[HSE06-D3(BJ)//r²SCAN+rVV10] AlN(10-10) surface with one OH on every surface Al atom and one H on every surface N atom, etch step *Al + *OH + HF(g) + HF(g) → *Al-F + HF(g) + H2O(g) (HF turning OH into H2O, with a second HF as the proton's relay), computational cell spanning 0.93 nm² in the surface plane (remark: the surface is metastable, as it has a lower form): slab LUMO energy vs. vacuum after reaction, with any gas-phase product removed = -1.91 eV
[HSE06-D3(BJ)//r²SCAN+rVV10] hydroxylated α-phase Al2O3(0001) at 15.3 bridging OH per nm², reaction O-H* + (O)2InMe* → (O)3In* + CH4 (later ligand exchange; following O-H* + InMe3 → O-InMe2* + CH4 and then O-H* + O-InMe2* → (O)2InMe* + CH4; the grafted In is bonded to two O and one OH of the surface), calculated in a cell of 1.37 square nanometers: energy of the slab's lowest unoccupied state relative to the vacuum level after reaction and removal of any gas-phase product = -1.82 eV